Simulation summary

PBEsol on rescaled r2SCAN geometries predicts that H at an interstitial site (H_i) in IrSi in Pnma, orthorhombic (P_H2 = 1 bar, solid solution only, compounds not considered) (remark: not checked against measurements) has a log10 of the solubility in H atoms per host atom (100 °C) of -8.7, a log10 of the solubility in H atoms per host atom (400 °C) of -6.2 and a log10 of the solubility in H atoms per host atom (800 °C) of -5.0.